Calculated properties

HSE06 on r2SCAN geometries gives InN (hexagonal, P63mc) with 6.25% S occupancy on the N site (2.0×10²¹ cm⁻³) (periodic array of neutral dopants, at the undoped r2SCAN lattice, no spin-orbit coupling) (remark: not checked against measurements) a change in VBM energy due to doping, with the host atom cores as reference of -0.098 eV, a remaining spectral weight at the top of the valence band of 93 %, a VBM weight on S of 1.5 %, a host-core-aligned shift of the conduction band minimum (CBM) with doping of -0.184 eV, a fraction of spectral weight preserved at the conduction band edge of 96 % and a S-projected weight of the conduction-band edge of 1.7 %.

r2SCAN on HSE06 geometries gives a Tc-on-Si substitution (Tc(Si)) in 4H-silicon carbide (4H polytype, charge 0, spin 1/2, on the quasi-cubic site of Si, about C1 symmetry, nucleus: Tc with 4 C at 1.97 to 2.04 Å, part of the defect and with the most spin) a spin density integrated over the atom's Voronoi cell of 0.797 electrons.

DFT-HSE06 predicts that the complex formed by a C-on-N substitution and a Li-on-Al substitution (C(N)–Li(Al)) in aluminum nitride (charge 0, spin 1/2, about Cs symmetry, nucleus: Al with 4 N at 1.86 to 2.04 Å, 3.21 Å from the atom with the most spin, mean of 2 alike) (remark: this charge is never the stable one; the isotropic part lacks core polarization) has an a_iso(²⁷Al) of 28.9 MHz and a ²⁷Al dipolar hyperfine coupling b (A_∥ = a_iso + 2b) of 3.30 MHz.

transition-state theory on RPBE with r2SCAN+rVV10's prefactor gives a single Au atom adsorbed at an A-type, square-microfaceted step of Mg(0001) (remark: the same calculation in r2SCAN+rVV10 missed its lab check on barriers; the adatom is metastable, as it's lower once it enters or rearranges the surface) a step-edge diffusion hop rate per path along the lower side of the step at 25 °C of 56000 s⁻¹, a step-edge diffusion hop rate per path along the lower side of the step at 100 °C of 1.9e+06 s⁻¹, a step-edge diffusion hop rate per path along the lower side of the step at 250 °C of 1e+08 s⁻¹ and a step-edge diffusion hop rate per path along the lower side of the step at 400 °C of 9.6e+08 s⁻¹.

r2SCAN + defect scattering theory predicts that Cl at a vacancy of Cu near Cu on Al's site in trigonal Cu2Al3 (P-3m1) (replacing one 1a Al atom) (remark: not checked against measurements) has an orientationally averaged specific residual resistivity (dilute limit) of 35.5 μΩ cm per at.%, a specific residual resistivity along the a axis (dilute limit) of 31.0 μΩ cm per at.% and an out-of-plane (c-axis) residual resistivity per at.%, dilute limit of 44.6 μΩ cm per at.%.

r2SCAN on r2SCAN+rVV10 geometries predicts that intact adsorbed SnCl2 on α-cristobalite SiO2(101) surface with 4.9 single silanol groups per nm² (coverage 0.61 per nm²) has a vacuum level (VL) shift due to the adsorbate, referenced to the adsorbate-free surface of -0.02 eV.

RPBE ΔSCF on r2SCAN+rVV10 geometries gives a surface Ir atom (bonded to 9 Ir, and to N of the adsorbate; 1.2 Å below the adsorbate-free surface's top heavy atom) beside intact adsorbed NH on Ir(111), with a quarter layer of O in fcc hollows (2×2) (coverage 0.98 per nm²) an Ir 4f7/2 core-level binding energy relative to E_F (calibrated against one experimental peak) of 60.50 eV and an E_B(Ir 4f7/2) − E_B(substrate Ir 4f7/2) of -0.31 eV.

DFT-r2SCAN gives W adatom on WSi2(103) (C11b, Si/W-terminated) (ideal cut) (remark: this method missed its lab check on pure metals' adatoms; its lowest form is W on Si's site plus Si adatom; this ideal face wouldn't be stable in equilibrium; may not be converged with the cell's size) an Arrhenius activation energy for diffusion (formation + migration) in direction [010], stoichiometric material at 300 °C of 2.34 eV.

DFT-PBEsol gives the band of the antisymmetric Hf-O stretch of OH bonded to two Hf (the lower in wavenumber of 2 such; one mode per cell) at the reacting site before the step O-HfCl3* + H2O → O-HfCl2(OH)* + HCl (earlier: HfCl4 binds at O-H and loses Cl as HCl) on amorphous HfO2 with 6.7 OH per nm² (1.2 nm² cell) (remark: not checked against measurements; one small patch, and a learned potential made the glass) an IR intensity per cell from the dynamic dipole normal to the surface of 18 km/mol.

HSE06-D3(BJ)//r2SCAN+rVV10 predicts that the etch step (*Ge)GeH2(OH) + H2O(g) → *GeH + GeH2(OH)2(g) (H2O breaking the last Ge-Ge back bond) on Ge(111) with a monolayer of H (one on each outermost Ge atom) (1.25 nm² cell) (remark: its k-points omit Γ, so the gap may be too wide) has a calculated HOMO–LUMO gap of the thin slab before the step, including surface states of 1.82 eV, a highest occupied level of the slab relative to the vacuum level before reaction of -5.07 eV, a LUMO level of the slab before the etch step (E_vac = 0) of -3.25 eV, a calculated E_g of the thin slab at the TS, surface states included of 1.79 eV, a calculated electronic band gap of the thin slab model at the end of the step, including surface states, with any evolved gas removed of 1.82 eV and a vacuum-referenced energy of the slab's highest occupied state after reaction and desorption of any volatile product of -4.87 eV.

r2SCAN ΔSCF predicts that an O atom (neighbours Ga at 1.87 Å (which has 4 O), Ga at 1.88 Å (4 O), Zn at 1.93 Å (4 O); 2.53 Å from the defect) at an O vacancy (charge 0; the missing O was bonded to 2 Ga and 1 Zn; nearest metals Ga at 1.6 Å, Ga at 1.6 Å, Zn at 2.3 Å, Ga at 2.9 Å and Ga at 3.2 Å) in amorphous GaZnO_x (Ga/Zn = 5/1) (remark: not checked against measurements; a learned potential made the glass) has an O 1s core-level binding energy shift relative to the O average in the defect-free film of 0.31 eV.

rev-vdW-DF2 on r2SCAN+rVV10 geometries gives a single B atom interacting with a perfect free-standing monolayer of 1H-MoS2 (where it lands) (remark: bonds of the sheet break open) a total spin magnetic moment of 1 μ_B.

binary-encounter-Bethe (BEB) theory on G0W0 levels//ωB97X-D3(BJ) gives gaseous RhCl(PF3)2 (name: chlorobis(trifluorophosphine)rhodium) (remark: not checked against measurements) a 10 eV total electron ionisation (EI) cross-section of 0.110 Å², a 12 eV total electron ionisation (EI) cross-section of 0.906 Å², a 15 eV total electron ionisation (EI) cross-section of 2.71 Å², a 20 eV total electron ionisation (EI) cross-section of 6.01 Å², a 30 eV total electron ionisation (EI) cross-section of 12.2 Å² and a 50 eV total electron ionisation (EI) cross-section of 18.3 Å².

harmonic transition-state theory on rev-vdW-DF2 gives the decomposition of Si3H8* to SiH3SiH2SiH2* + H* over silicon-terminated NiSi2(111) with preadsorbed nickel (15.6 atoms/nm²) (1.15 nm² cell) (remark: this method missed its lab check on clean surfaces' barriers; an adsorbate has partly split; it may split as it lands) a log10 k_f(200 °C) in s⁻¹ of 11.1, a log10 k_f(300 °C) in s⁻¹ of 11.5 and a log10 k_f(400 °C) in s⁻¹ of 11.8.

DFT-r2SCAN gives polar orthorhombic (Pca21) Hf0.5Zr0.5O2 with Pr on 6.25% of the cation sites and compensating vacancies on 1.56% of the O sites (stress-free, one quasi-random Hf15Zr15Pr2O63 cell, single domain, axis 1 the long one and 3 along the polarization as counted from fluorite) (remark: not checked against measurements) a C11 of 339 GPa, a C22 of 369 GPa, a C33 of 368 GPa, a C23 of 122 GPa, a C13 of 103 GPa and a C12 of 132 GPa.

HSE06 on r2SCAN geometries predicts that an O atom (bonded to 1 In, 1 Ga and 1 Zn; 3.55 Å from the defect) at an O vacancy holding one H (charge -1; as H on metal; the missing O was bonded to 2 Ga and 2 Zn; nearest metals Ga at 1.8 Å, Zn at 2.2 Å, Ga at 2.4 Å, Zn at 3.3 Å and Ga at 3.6 Å) in amorphous InGaZnO_x (In/Ga/Zn molar ratio 1/3/2) (remark: such values missed their lab check; a learned potential made the glass; metals trap two of the electrons, and in HSE06 such forms are almost never as stable as charge +1) has a ¹⁷O C_Q of 6.76 MHz.

r2SCAN on r2SCAN+rVV10 geometries gives 2H-MoTe2 (P63/mmc) with a substitutional Br_Te density of 4.1×10²⁰ cm⁻³ (1.56% of the Te sublattice) (bulk layered crystal, periodic array of neutral dopants, at the undoped r2SCAN+rVV10 lattice, site symmetry 3m, no spin-orbit coupling) (remark: not checked against measurements; another form is close in energy, and other methods may prefer it) a change in VBM energy due to doping, with the host atom cores as reference of -0.015 eV, a remaining spectral weight at the top of the valence band of 99 %, a VBM weight on Br of 0.1 %, a host-core-aligned shift of the conduction band minimum (CBM) with doping of -0.033 eV, a fraction of spectral weight preserved at the conduction band edge of 94 % and a Br-projected weight of the conduction-band edge of 1.0 %.

harmonic transition-state theory on rev-vdW-DF2 predicts that the reaction Si2H6* → SiH3SiH2* + H* on Rh(111) precovered with 11.9 F per nm² (1.01 nm² cell) (remark: this method missed its lab check on clean surfaces' barriers; an adsorbed state may be short-lived; it may split as it lands; the saddle has no imaginary mode on a rigid slab; may be too fast, as any rise to the separated fragments isn't counted; a reactant or product has no intact minimum) has a log10 k_f(200 °C) in s⁻¹ of 11.6, a log10 k_f(300 °C) in s⁻¹ of 11.8 and a log10 k_f(400 °C) in s⁻¹ of 11.9.

r2SCAN+rVV10 predicts that the reaction N-H* + BEt3 → N-BEt2* + C2H6 (first ligand exchange) on β-Si3N4(0001) with 6.0 NH2 and 6.0 NH per nm² (1.50 nm² cell) (remark: charges from the smooth valence density) has a Bader charge on the reacting N atom in the transition state of -1.87 e, a Bader charge on the reacting H atom in the transition state of 0.31 e, a Bader charge on the reacting B atom in the transition state of 2.01 e and a Bader charge on the reacting C atom in the transition state of -0.40 e.

DFT-r2SCAN predicts that tetragonal titanium aluminide (P4/mmm) (L10 structure, in biaxial tension in (110), equal strains in the plane, free along its normal) has a stiffness of the softest long-wavelength acoustic mode at 4% biaxial strain of 30.0 GPa.

DFT-r2SCAN gives ferroelectric HfO2 (space group Pca2_1) with lanthanum on 12.5% of the cation sites filling contiguous a-normal cation layers in succession and compensated by vacancies on 3.12% of the oxygen sites (stress-free, Hf28La4O62 cell, uniform polarization reversal with oxygen crossing the cation planes, through Pbcm) (remark: the same calculation in r2SCAN+rVV10 missed its lab check; includes an atom's hop to another site; real films switch at far lower fields) a homogeneous-switching coercive field from the path's steepest slope, forward of 19.6 MV/cm and an intrinsic switching field from the maximum slope of the energy path, backward of 19.7 MV/cm.

one-shot HSE06 on r2SCAN+rVV10 orbitals and geometries gives an unsupported (110) nanosheet comprising 8 cationic layers of m-Hf0.5Zr0.5O2 (P21/c) (Hf and Zr in alternate planes, with 3 HCl taken up on each face per 38 Å² cell) (remark: not checked against measurements; sensitive to the arrangement of H; the k-mesh can miss a band edge) a surface ionization potential on the side where the vacuum level lies higher of 8.81 eV, an ionization energy of the surface with the lower vacuum level of 8.68 eV, a χ (face with higher E_vac) of 3.92 eV, an E_vac − E_CBM on the side where the vacuum level is lower of 3.79 eV and a calculated band gap (counting any surface states) of 4.89 eV.

rev-vdW-DF2 gives Al(C2H5)2(hfac) adsorbed on Al/Cu-terminated θ-CuAl2(101) (hfac: hexafluoroacetylacetonate) (remark: this method missed its lab check) an adsorption energy (negative values indicate binding) of -1.83 eV and a formation energy with Al(s), CH4(g), H2O(g), HF(g) and H2(g) as reference species of 8.89 eV.

LAK on r2SCAN geometries predicts that a Zn atom (bonded to 4 O; 2.47 Å from the defect) at interstitial H (charge +1; as a hydroxyl; nearest metals Zn at 2.4 Å, Zn at 2.4 Å, Zn at 2.5 Å, Zn at 2.5 Å and In at 3.0 Å) in amorphous InZnO_x (In/Zn = 1/3) (remark: such values missed their lab check; a learned potential made the glass; includes a lasting rearrangement of the glass) has a ⁶⁷Zn quadrupole coupling constant (C_Q) of 33.6 MHz.

optB88-vdW//rev-vdW-DF2 gives H2O2* → OOH* + H* on Mo(110) already carrying 10.7 × 10¹⁴ O adatoms/cm² (1.12 nm² cell) (remark: the same calculation in rev-vdW-DF2 missed its lab check on clean surfaces' barriers; an adsorbed state may be short-lived; the layer has a lower arrangement that the search missed; only an estimate, as no saddle converged) an E_TS − E_IS, with the adsorbed reactant as initial state of 0.98 eV.

DD-r2SCAN gives the Sb–vacancy pair (E center) (Sb(Si)–V(Si)) in silicon (in its lowest form at each charge) (remark: the spin is unsure) a (0/+1) CTL above the VBM of 0.16 eV, a dε(+1/0)/dP, referenced to the VBM of -13 meV/GPa and a d(E_C − E_T)/dp, +1/0 level of -4 meV/GPa.

PW6B95-D3(BJ)//ωB97X-D3(BJ) gives the gas-phase insertion reaction of SiF2 with YCl3 giving Y(SiClF2)Cl2 (remark: the same calculation in ωB97M-V missed its lab check on activation energies) a 298 K activation enthalpy for the singlet channel measured from the separated-reactant asymptote of -29.1 kJ mol⁻¹.

ωB97M-V//ωB97X-D3(BJ) predicts that the gas-phase reaction CoCp(CO)2 + SiH(OSiH3)3 → CoH(CO)2 + Si(OSiH3)3(cyclo[CHCHCHCHCH]) (second reactant: a molecular model of a hydride; surface modeled: silica) (remark: not checked against measurements; spin-contaminated) has a 298 K activation enthalpy for the singlet channel measured from the separated-reactant asymptote of 190.2 kJ mol⁻¹.

HISS gives an Ag-on-Zr substitution (Ag(Zr)) in baddeleyite (zirconia) (net spin 0 μB at charge +1 and 1 μB at charge 0) (remark: the same atoms are lower as another defect; the spin is unsure; one charge is never the lowest (negative U); this method missed its lab check) a (0/+1) CTL above the VBM of 2.17 eV and a (0/+1) CTL below the CBM of 3.97 eV.

B3LYP-D4/C-PCM predicts that the first transition state in the aqueous cleavage of the Si-O bond of Si(OH)3-OH by acid hydrolysis with H3O⁺ (1 further explicit water, etchant at 1 mol/L, associative path; at this point: Si-O forms and H transfer) has a Si–O_LG distance (LG: leaving group) of 1.759 Å, an imaginary-mode frequency ν_i (magnitude) of 130 cm⁻¹, a forming Si–O bond distance of 2.252 Å and an angle of the bond being formed to the leaving-group bond of 178 degrees.

r2SCAN molecular dynamics gives one impact of a neutral 15 eV Ar atom on monolayer WS2 (incident along the normal, aimed at a point 0.1 Å from the highest atom, which is S, on a line that passes 0.10 Å from S at the top and 1.73 Å from W 1.6 Å below the top, slab at 0 K) (remark: one trajectory, not a mean) an E_kin of the remaining atoms at the final time step (406 fs) of 5.42 eV, a net potential energy gained by the end of the 406 fs simulation of 3.90 eV and an energy lost to the surrounding solid (modeled as damping) by the end of the simulation at 406 fs of 1.09 eV.

DFT-PBEsol predicts that C in an interstitial position (C(i)) in zircon-type hafnium silicate (in the lowest form on its migration path) (remark: a rival form or path lies close; not checked against measurements) has a lowest diagonal component of the elastic dipole tensor in its principal axes, for charge state +4 and a Fermi level at the valence band edge (positive if it swells the crystal) of 8.4 eV, a middle of the three eigenvalues of the elastic dipole P, charge state q = +4, Fermi level pinned at the VBM, P > 0 for expansion of 12.0 eV and a largest principal elastic dipole component, q = +4, Fermi level referenced to and set at the VBM (positive sign for lattice dilation) of 20.9 eV.